Computed values

r2SCAN predicts that CdSe (cadmium(II) selenide) (F4̄3m) (sheared along [112̄] on (111), cell otherwise free to relax) has a strain perpendicular to the slip plane at a shear strain of 21% of -1.0 %, a strain perpendicular to the slip plane at a shear strain of 24.5% of -1.4 %, a strain perpendicular to the slip plane at a shear strain of 28% of -1.9 %, a strain perpendicular to the slip plane at a shear strain of 31.5% of -2.4 %, a strain perpendicular to the slip plane at a shear strain of 35% of -2.9 % and a strain perpendicular to the slip plane at a shear strain of 38.5% of -3.4 %.
r2SCAN gives MoSi2 (P6222) (C40 structure, in shear on (11-21) along [1-100], other stresses relaxed) (remark: treated as a metal, though r2SCAN gives it a small gap) a strain perpendicular to the slip plane at a shear strain of 21% of 4.9 %, a strain perpendicular to the slip plane at a shear strain of 22.8% of 5.8 % and a strain perpendicular to the slip plane at a shear strain of 24.5% of 6.8 %.
r2SCAN gives an ordered alloy with B on 1 of 4 Al sites in AlN (P63mc) (wurtzite structure, neutral Al3BN4 cell of symmetry Cm, B fills whole (0001) planes, in shear on (10-10) along [-12-10], other stresses relaxed) (remark: the cell distorts with no load, and only one orientation of that was followed; B has broken a bond, so the cell is no longer wurtzite) a strain perpendicular to the slip plane at a shear strain of 21% of 1.4 %, a strain perpendicular to the slip plane at a shear strain of 22.8% of 1.5 % and a strain perpendicular to the slip plane at a shear strain of 24.5% of 1.6 %.
r2SCAN predicts that PdSi (palladium monosilicide) (Pnma) (MnP-type, b < a < c, (101)[010] shear, all other stress components relaxed) has a strain perpendicular to the slip plane at a shear strain of 1.4% of 0.0 %, a strain perpendicular to the slip plane at a shear strain of 3.5% of 0.1 %, a strain perpendicular to the slip plane at a shear strain of 7% of 0.2 %, a strain perpendicular to the slip plane at a shear strain of 10.5% of 0.5 %, a strain perpendicular to the slip plane at a shear strain of 12.2% of 1.1 % and a strain perpendicular to the slip plane at a shear strain of 14% of 1.9 %.
r2SCAN gives an ordered alloy with Si on 1 of 8 In sites in InP (F-43m) (neutral In7SiP8 cell of symmetry F-43m, in shear on (111) along [11-2], other stresses relaxed) a strain perpendicular to the slip plane at a shear strain of 21% of 0.1 %, a strain perpendicular to the slip plane at a shear strain of 24.5% of -0.2 %, a strain perpendicular to the slip plane at a shear strain of 28% of -0.6 %, a strain perpendicular to the slip plane at a shear strain of 31.5% of -1.1 %, a strain perpendicular to the slip plane at a shear strain of 35% of -1.7 % and a strain perpendicular to the slip plane at a shear strain of 37.1% of -2.0 %.
r2SCAN predicts that TaAl₃ (tantalum trialuminide) (I4/mmm) (D0₂₂, (001)[010] shear, other stress components relaxed) (remark: past the first instability in r2SCAN) has a strain perpendicular to the slip plane at a shear strain of 24.5% of 4.6 %, a strain perpendicular to the slip plane at a shear strain of 28% of 5.8 %, a strain perpendicular to the slip plane at a shear strain of 30% of 6.5 %, a strain perpendicular to the slip plane at a shear strain of 31.5% of 7.0 % and a strain perpendicular to the slip plane at a shear strain of 33.2% of 7.6 %.
r2SCAN predicts that PtAl₂ (platinum dialuminide) (Fm3̄m) (fluorite structure, equibiaxial tensile strain in the (110) plane, relaxed along the plane normal) (remark: past the first instability in r2SCAN) has an ε_zz at ε_xx = ε_yy = 4% of -5.4 %, an ε_zz at ε_xx = ε_yy = 4.5% of -6.3 %, an ε_zz at ε_xx = ε_yy = 5% of -7.3 %, an ε_zz at ε_xx = ε_yy = 5.5% of -8.4 % and an ε_zz at ε_xx = ε_yy = 6% of -9.7 %.
PBEsol gives Co (cobalt metal) (P6₃/mmc) (sheared along [21̄1̄0] on (0001), cell otherwise free to relax) (remark: past the first instability in PBEsol) a strain perpendicular to the slip plane at a shear strain of 12.2% of 0.9 %, a strain perpendicular to the slip plane at a shear strain of 14% of 1.1 %, a strain perpendicular to the slip plane at a shear strain of 14.9% of 1.2 %, a strain perpendicular to the slip plane at a shear strain of 16.2% of 1.4 % and a strain perpendicular to the slip plane at a shear strain of 17.5% of 1.5 %.
r2SCAN predicts that CoSi₂ (cobalt disilicide) (Fm3̄m) (fluorite-type, (001)[110] shear at a fixed equitriaxial tension of 2 GPa, other stresses relaxed, stresses and strains counted from the hydrostatic state) has a strain perpendicular to the slip plane at a shear strain of 1.4% of 0.0 %, a strain perpendicular to the slip plane at a shear strain of 3.5% of -0.1 %, a strain perpendicular to the slip plane at a shear strain of 7% of -0.3 % and a strain perpendicular to the slip plane at a shear strain of 10.5% of -0.8 %.
r²SCAN+rVV10 gives MoS₂ (moly disulfide) (P6₃/mmc) (2H polytype, pure shear stress on the (0001) plane in the [21̄1̄0] direction) a strain perpendicular to the slip plane at a shear strain of 1.4% of 0.0 %, a strain perpendicular to the slip plane at a shear strain of 3.5% of 0.2 %, a strain perpendicular to the slip plane at a shear strain of 5.2% of 0.5 %, a strain perpendicular to the slip plane at a shear strain of 6.1% of 0.7 %, a strain perpendicular to the slip plane at a shear strain of 7% of 0.9 % and a strain perpendicular to the slip plane at a shear strain of 7.9% of 1.0 %.
r2SCAN predicts that CuAl₂ (copper dialuminide) (I4/mcm) (C16 crystal, shear plane (011), shear direction [111̄], cell otherwise free to relax) has a strain perpendicular to the slip plane at a shear strain of 1.4% of 0.1 %, a strain perpendicular to the slip plane at a shear strain of 3.5% of 0.3 %, a strain perpendicular to the slip plane at a shear strain of 5.2% of 0.9 %, a strain perpendicular to the slip plane at a shear strain of 6.1% of 1.2 %, a strain perpendicular to the slip plane at a shear strain of 7% of 1.5 % and a strain perpendicular to the slip plane at a shear strain of 10.5% of 2.3 %.
r2SCAN gives Sn (elemental tin) (I4₁/amd) (β-tin type, [100] shear on (010), remaining stresses relaxed to zero) a strain perpendicular to the slip plane at a shear strain of 15.8% of 1.9 %, a strain perpendicular to the slip plane at a shear strain of 16.2% of 2.2 %, a strain perpendicular to the slip plane at a shear strain of 16.6% of 3.4 % and a strain perpendicular to the slip plane at a shear strain of 17.5% of 3.4 %.